According to rev-vdW-DF2, HCOOH* → CHOH* + O* on EtCp-precovered Ru(0001) (1.9 EtCp/nm²) (simulation cell of 1.59 nm² in the surface plane) (remark: not checked against measurements; an adsorbed state may be short-lived) has an energy of reaction with all species adsorbed separately of -0.50 eV. According to r2SCAN+rVV10, the reaction GaMe3 → GaMe2* + Me* (GaMe3 = trimethylgallium) on non-crystalline HfO2 with 6.7 surface OH groups per square nanometer (lateral cell area: 1.19 nm²) (remark: not checked against measurements; one patch of a glass that a learned potential made) has a reaction energy from the separated reactants to the adsorbed products of -0.90 eV. According to r2SCAN+rVV10, the reaction Hacac → acac* + H* (by O-H scission; Hacac = acetylacetone (enol)) on disordered RuO2 layer on Ru(0001), with 3.8 OH per nm² (a model of ruthenium's native oxide) (1.57 nm² cell) (remark: not checked against measurements; one patch of a glass that a learned potential made) has a reaction energy from the separated reactants to the adsorbed products of -1.44 eV. According to optB88-vdW//rev-vdW-DF2, transfer of the cyclo-C(CHCH3)CHCHCHCHCH ligand from the Mo adatom of Mo(cyclo-C(CHCH3)CHCHCHCHCH)* to the Mo(321) surface (remark: this method puts whole depositions too far uphill) has an energy of reaction with all species adsorbed separately of -0.11 eV.